DFT results

Bi₂AsSbSe₃Te₃, ultrathin sheet / HSE06 (remark: doubtful: it includes the strain energy of another functional's geometry) / energy of mixing from Bi3SbSe3Te3 and As3SbSe3Te3 as such sheets 9.147 meV/atom